Formula; Case; Method; Remark; Shortest bond length Al-N [Å]; Longest bond length Al-N [Å]; Bond length Al-F (to the adsorbate) [Å]
AlN(0001) with 75% F coverage relative to the top-layer Al sites; "surface Al atom (bonded to 3 N, and to F of the adsorbate; 1.8 Å below the adsorbate-free surface's top heavy atom; one of 2 alike) beside intact adsorbed WF6, surface coverage 1.00 nm⁻²"; r2SCAN+rVV10; "the slab has an unscreened polarization field; a bond of the surface opens"; 1.85; 1.88; 1.81